* Hf₀.₅Zr₀.₅O₂, polar orthorhombic Pca21 structure, O sublattice 3.12% vacant with no charge compensation, (111) film at -2% biaxial strain, one quasi-random Hf16Zr16O62 cell: DFT-r2SCAN (remark: not checked against measurements) unit-cell dimension a 5.213 Å, unit-cell dimension along the b axis 5.020 Å, lattice constant c 5.025 Å
* dissociation of adsorbed OC(O)CFO into adsorbed CFC(O)O and O on Cu(111): optB88-vdW//rev-vdW-DF2 (remark: the same calculation in rev-vdW-DF2 missed its lab check) E_a from the adsorbed reactant 2.39 eV
* solid Rh(C13H19)(cod) (C13H19 has SMILES C=C(C)[CH-]C1=CCC2CC1C2(C)C), molecular crystal, space group P21, 4 formula units per primitive cell, hypothetical packing copied from the Ir analogue: PBE0-D4//rev-vdW-DF2 (remark: the same calculation in rev-vdW-DF2 missed its lab check on differences between like compounds) static energy of sublimation ΔE_sub, phonons and molecular vibrations excluded 103.3 kJ/mol, subl. enthalpy (298 K, ΔE_static − 2RT approximation) 98.3 kJ/mol, DFT-D4 dispersion term in the electronic sublimation energy 125.6 kJ/mol
* t-Hf₀.₅Zr₀.₅O₂:Ca (P42/nmc) with 6.25% Ca on the cation sublattice and 3.12% charge-compensating V_O on the O sublattice, stress-free, one quasi-random Hf15Zr15Ca2O62 cell: DFT-r2SCAN (remark: the same calculation in r2SCAN+rVV10 missed its lab check; the tetragonal cell is distorted, and is tetragonal only on average) energy difference from the polar Pca2_1 phase, E − E(Pca2_1) -16.2 meV per formula unit
* wurtzite AlN, v_N, net spin 1 μB at charge 0 and 0 μB at charge -1: HISS (remark: the spin is unsure; such values missed their lab check) emission bandwidth at 0 K for hole capture by a center of charge -1 0.57 eV
* CH₂CCHC* on Ir(111): optB88-vdW//rev-vdW-DF2 (remark: the same calculation in rev-vdW-DF2 missed its lab check) ΔE_f [CH₄(g)/H₂(g) reference] 3.73 eV
* the reaction Ta(N(CH3)2)* → Ta* + N(CH3)2* on Al-terminated Al3Ta(110): harmonic transition-state theory on rev-vdW-DF2 (remark: this method missed its lab check on barriers; no saddle was found on the path) log10 of the forward rate constant in s⁻¹ at 200 °C 6.3, log10 of the forward rate constant in s⁻¹ at 300 °C 7.4, log10 of the forward rate constant in s⁻¹ at 400 °C 8.2, log10 of the site-normalized backward rate constant in s⁻¹ at unit coverages, 300 °C 11.8
* the gas-phase dissociation Rh(acac)(CO)⁺ → Rh(CO)⁺ + acac, acac: acetylacetonato: ωB97M-V//ωB97X-D3(BJ) (remark: not checked against measurements) dissociation energy D_0 3.55 eV
* the gas-phase reaction FeCpH(CO)2 → FeCpH(CO) + CO: PBE0-D3(BJ) (remark: this method missed its lab check) bond dissociation enthalpy at 298 K 170.9 kJ/mol, reaction entropy at 298 K and 1 bar 183 J/(mol K)
* two-atom system of uncharged Pd and Ba in free space, lowest electronic state found, spin-unrestricted: scalar-relativistic CCSD(T) (remark: unlike r2SCAN's) difference between the numbers of majority- and minority-spin electrons at 0.7 Å 4
* theta-Al2O3 (C2/m), N on O's site, charge 0, spin 1/2, on the O site with 3 Al at a mean 1.79 Å, about Cs symmetry, nucleus: O with 3 Al at 1.76 to 1.88 Å, 2.9 Å from the atom with the most spin: DFT-HSE06 isotropic part of the ¹⁷O hyperfine tensor -3.78 MHz, A_dip(¹⁷O) (A∥ = A_iso + 2A_dip) -3.71 MHz, C_Q(¹⁷O) 3.71 MHz, quadrupole asymmetry parameter 0.33, Voronoi spin population of the atom 0.021 electrons, local s-channel spin population (PAW-sphere projection) 0.001 electrons
* CH₃CC on the Si/Ti-terminated (0001) surface of Ti₅Si₃: r2SCAN+rVV10//rev-vdW-DF2 (remark: the same calculation in rev-vdW-DF2 missed its lab check; run without spin, with rev-vdW-DF2's change with spin added; the program warned about an electronic state) ΔE_f [CH₄(g)/H₂(g) reference] 1.65 eV
* slab model of the monoclinic ZrO₂ (010) surface (P21/c, free-standing, 6 cation layers), with 2 × (O replaced by NH) on each face per 27 Å² cell: r2SCAN+rVV10 (remark: not checked against measurements; sensitive to the arrangement of H) unsigned vacuum potential jump ΔV_vac between opposite faces 0.00 eV, shift in bulk-based ionization potential from the bare-slab value (averaged over both surfaces) -2.13 eV
* reaction intermediate of MoF₆ + TiCl₄ → MoClF₅ + TiCl₃F (ligand exchange, gas phase), singlet, with both the old and the new bonds: PW6B95-D3(BJ)//ωB97X-D3(BJ) (remark: not checked against measurements) enthalpy relative to the separated reactants at 298 K 33.2 kJ/mol
* two-atom system of uncharged Y and Cd in free space, lowest electronic state found: scalar-relativistic r2SCAN energy difference ΔE between the second-lowest and lowest electronic configurations found at a separation of 0.3 Å 0.09 eV, energy difference ΔE between the second-lowest and lowest electronic configurations found at a separation of 0.35 Å 0.78 eV, energy difference ΔE between the second-lowest and lowest electronic configurations found at a separation of 0.4 Å 0.16 eV, energy difference ΔE between the second-lowest and lowest electronic configurations found at a separation of 0.45 Å 0.06 eV, energy difference ΔE between the second-lowest and lowest electronic configurations found at a separation of 0.5 Å 0.83 eV, energy difference ΔE between the second-lowest and lowest electronic configurations found at a separation of 0.6 Å 0.29 eV
* polar orthorhombic (Pca21) ZrO2 with Ba on 3.12% of the cation sites and compensating vacancies on 1.56% of the O sites, (111) film at 0% biaxial strain, one quasi-random Zr31BaO63 cell, uniform polarization reversal with oxygen crossing the cation planes, through Pbcm: r2SCAN+rVV10 average relative displacement of anions and cations on polarization reversal 0.677 Å, path-averaged Z* per anion -2.03 e